| Crystal | Space group | Functional | C44 [GPa] | Polycrystalline Poisson's ratio ν (Hill average) | Longitudinal wave speed c_L in a polycrystal [km/s] | Isotropic aggregate V_S [km/s] | Debye characteristic temperature from elastic data [K] |
|---|---|---|---|---|---|---|---|
| intermetallic Cr5Al | P4/mmm | MACE-MPA-0 (machine-learned potential) | 89.32 | 0.249 | 6.926 | 4.003 | 573.5 |